Computed values

gold (Au) in R-3m by r²SCAN => volume-normalised absorption cross-section of a small spherical particle in water over 400–700 nm 31 μm²/μm³, volume-normalised absorption cross-section of a small spherical particle in water over 700–1350 nm 1.1 μm²/μm³